Q: What does RPBE give for FeSi2 in Fmmm?
A: The magnetic moment per atom is 0.00 μB/atom.